compound, space group, method, remark, heat of formation [eV atom⁻¹]
Au4B (gold boride), "R-3m, no. 166", MS-B86bl, doubtful: it includes the strain energy of another functional's geometry, 0.25